Simulation summary

Compound  Space group  experiment  Functional  Energy of formation [eV/atom]
FeRh$_3$Ga$_4$  P4/mmm  -  r2SCAN meta-GGA  -0.5
L10 CoPd  -  -  r2SCAN meta-GGA  0.1
YPd2In2  P4/nmm  -  r2SCAN meta-GGA  -0.7
BaGa4Ge3  P4/mmm  -  r2SCAN meta-GGA  -0.2
LaPd4Al6  P-6m2  -  r2SCAN meta-GGA  -0.8
CeFe2P2  No. 139  -  r2SCAN meta-GGA  -0.9
ZrRhIn$_2$  I4/mmm  -  r2SCAN meta-GGA  -0.5
NbIrCuAl  F-43m  -  r2SCAN meta-GGA  -0.5
BaLa$_2$Co$_3$O$_9$  P-3  -  r²SCAN+U  -2.3
Ba$_6$PtSb$_2$N  P2$_1$/c  -  r²SCAN+rVV10  -1.0
Tl3DySc2S6  C2/m  -  r2SCAN meta-GGA  -1.6
LaZnSbO  P4/nmm  -  r2SCAN meta-GGA  -1.9
TaMnSi  Amm2  -  r2SCAN meta-GGA  -0.6
Y3Mg4Cu2  C2/m  -  r2SCAN meta-GGA  -0.1
Te  Pm-3m  Te (amorphous): formation enthalpy 0.117 eV/atom (298 K, relative to crystalline Te)  r²SCAN+rVV10  0.1
IrH$_2$F$_6$  P2$_1$/c  -  r²SCAN+rVV10  -1.6
LiHfSnS4  Imma  -  r2SCAN meta-GGA  -1.3
Sr$_{12}$Zn$_6$Al  Im-3  -  r2SCAN meta-GGA  -0.1
Ti$_2$Ni$_5$Ir  Pbam  -  r2SCAN meta-GGA  -0.5
BaPt$_2$Zn$_3$  Cmcm  -  r2SCAN meta-GGA  -0.7
Cs2TlCrCl6  Fm-3m  -  r²SCAN+U+rVV10  -1.8
La$_2$Ir$_4$GaGe$_3$  P-4m2  -  r2SCAN meta-GGA  -0.9
Mn$_2$Co$_2$Al$_7$  C2/m  -  r2SCAN meta-GGA  -0.3
Gd(CO$_3$)F  P-62m  -  r2SCAN meta-GGA  -2.8
Ni$_5$Cu$_2$Zn  I4/mmm  -  r2SCAN meta-GGA  0.0
Ti5NbAl4  P4/mmm  -  r2SCAN meta-GGA  -0.3
Y$_5$Ag$_2$Ga$_2$  Cmce  -  r2SCAN meta-GGA  -0.5
KInSiSe$_3$  P-1  -  r²SCAN+rVV10  -0.8
La$_6$SbP$_2$Se$_3$  C2/m  -  r²SCAN+rVV10  -2.0
Zr$_3$TaGa$_2$  Fmm2  -  r2SCAN meta-GGA  -0.5
La3Ga4Cl  I4/mcm  -  r2SCAN meta-GGA  -1.2
CaRh$_4$Sb$_2$  P4$_2$/mnm  -  r2SCAN meta-GGA  -0.6